Formula; Case; Theory; Remark; ΔBE(Hf 4f7/2) vs. the substrate peak [eV]
bare monoclinic HfO2(-111); "surface Hf atom (bonded to 6 O, and to O of the adsorbate; 1.1 Å below the adsorbate-free surface's top heavy atom) beside intact adsorbed N2O, coverage 0.76 per nm²"; HSE06 ΔSCF on r2SCAN+rVV10 geometries; "its lab check passed, but had no case like this; less sure for a transition metal in a compound"; 0.33